Computed values

RaNi4O8 (R-3m) by r²SCAN+U => electron eff. mass (ab plane) 2.2 mₑ
Rb3HgPd2F9 (P-3m1) by r2SCAN => electron eff. mass (ab plane) 1.1 mₑ, conduction-band effective mass along c 1.5 mₑ
K4AuICl2 (P2/m) by r²SCAN+rVV10 => electron effective mass along b 0.31 mₑ, electron effective mass along a direction 8° from [100] 0.77 mₑ, me* (8° from c*) 2.3 mₑ
Cs4V2O7 (C2/m) by r2SCAN => me* (23° from c*) 6.2 mₑ, electron effective mass along b 6.5 mₑ, effective mass mn* for electrons 7° away from [10−1] 7.5 mₑ
LuMg2Cr3S8 (R-3m) by r2SCAN => electron eff. mass (ab plane) 0.85 mₑ, conduction-band effective mass along c 17 mₑ
InGeSe3 (P-31m) by r²SCAN+rVV10 => electron eff. mass (ab plane) 0.12 mₑ, conduction-band effective mass along c 0.20 mₑ
KPb2NpCl8 (P2/m) by r²SCAN+rVV10 => electron effective mass along b 5.0 mₑ, effective mass mn* for electrons 23° away from [101] 13 mₑ, effective mass mn* for electrons 19° away from [10−1] 20 mₑ
Ca5Sb2P (Pnma) by r²SCAN+rVV10 => electron effective mass along b 0.65 mₑ, conduction-band effective mass along c 1.4 mₑ, electron effective mass along [100] 1.5 mₑ
KNa2H3 (P-3m1) by r2SCAN => electron eff. mass (ab plane) 0.50 mₑ, conduction-band effective mass along c 0.63 mₑ
K3Mn2F7 (I4/mmm) by r²SCAN+U => electron eff. mass (ab plane) 0.54 mₑ, conduction-band effective mass along c 0.58 mₑ
Li3BaReN3 (R-3) by r2SCAN => electron eff. mass (ab plane) 0.70 mₑ, conduction-band effective mass along c 2.3 mₑ
(NH4)2BeF4 (Pnma) by r²SCAN+rVV10 => conduction-band effective mass along c 0.56 mₑ, electron effective mass along b 0.56 mₑ, electron effective mass along [100] 0.59 mₑ
NaLa2PaS6 (R3) by r²SCAN+rVV10 => electron eff. mass (ab plane) 24 mₑ, conduction-band effective mass along c 31 mₑ
CdMn2(P2O7)2 (P-1) by r²SCAN+U => effective mass mn* for electrons 2° away from [11−1] 0.88 mₑ
LiSrInF6 (P312) by r2SCAN => electron eff. mass (ab plane) 0.64 mₑ, conduction-band effective mass along c 0.65 mₑ
Sc4N2Se3 (C2/m) by r2SCAN => electron effective mass along b 0.49 mₑ, electron effective mass along a direction 15° from [100] 1.5 mₑ, me* (15° from c*) 5.5 mₑ